Calculated properties

At the DFT (r2SCAN) level, VAu<sub>2</sub> in Cmcm, No. 63 (biaxial ε<sub>∥</sub> = -1%, (001) plane) shows a density of states N(E) averaged over approximately E<sub>F</sub> ± 0.4 eV of 0.615 states/eV per atom and a highest spin magnetic moment among all atomic sites of 2.126 Bohr magnetons.
At the DFT (r2SCAN) level, rhodium silicide in C2/m, No. 12 shows a mean distance between the silicon site and the 13 closest atoms of 2.695 Å.